Task: estimate the PBE result for HfO₂ (P4₂/nmc, No. 137).
Answer: energy relative to the fluorite structure -36.24 meV/atom